Simulation summary

Q: What does DFT-r2SCAN give for FeRh3 [Pm-3m, No. 221]?
A: The maximum local magnetic moment is 3.36 μ_B, the μ_0M_s is 0.00 T, the magnitude of the spin polarisation P at the Fermi energy is 0.00 % and the magnetic energy difference ΔE = E_other − EFM (lowest-energy other order) is -17 meV per magnetic atom.

Q: What does DFT-r2SCAN give for MnPd5Cd4 [P2/m, No. 10]?
A: The maximum local magnetic moment is 4.24 μ_B, the μ_0M_s is 0.00 T, the magnitude of the spin polarisation P at the Fermi energy is 0.00 % and the magnetic energy difference ΔE = E_other − EFM (lowest-energy other order) is -68 meV per magnetic atom.

Task: estimate the DFT-r2SCAN result for RuPt4Ga2 [Ibam, No. 72].
Answer: maximum local magnetic moment 0.66 μ_B, μ_0M_s 0.08 T, magnitude of the spin polarisation P at the Fermi energy 0.00 % and magnetic energy difference ΔE = E_other − EFM (lowest-energy other order) 4 meV per magnetic atom

Task: estimate the DFT-r2SCAN result for CoMnTe2 [P-3m1, No. 164].
Answer: maximum local magnetic moment 4.25 μ_B, μ_0M_s 0.82 T, magnitude of the spin polarisation P at the Fermi energy 92 % and magnetic energy difference ΔE = E_other − EFM (lowest-energy other order) 38 meV per magnetic atom

Task: estimate the r2SCAN+U result for CrSb2O6 [C2/c, No. 15].
Answer: maximum local magnetic moment 2.44 μ_B, μ_0M_s 0.00 T and magnetic energy difference ΔE = E_other − EFM (lowest-energy other order) -8 meV per magnetic atom

Q: What does DFT-r2SCAN give for Cs2Ir5O10 [C2/m] (remark: the magnetic order is undecided)?
A: The maximum local magnetic moment is 0.29 μ_B, the μ_0M_s is 0.12 T, the magnitude of the spin polarisation P at the Fermi energy is 64 % and the magnetic energy difference ΔE = E_other − EFM (lowest-energy other order) is 0.0 meV per magnetic atom.

Q: What does DFT-r2SCAN give for SrSc3HfInCON [Cmcm, No. 63] (remark: the magnetic order is undecided)?
A: The maximum local magnetic moment is 0.06 μ_B, the μ_0M_s is 0.03 T and the magnitude of the spin polarisation P at the Fermi energy is 41 %.

Q: What does DFT-r2SCAN give for Ca2ScRhO6 [P21/c, No. 14]?
A: The maximum local magnetic moment is 0.91 μ_B, the μ_0M_s is 0.20 T, the magnitude of the spin polarisation P at the Fermi energy is 100 % and the magnetic energy difference ΔE = E_other − EFM (lowest-energy other order) is 34 meV per magnetic atom.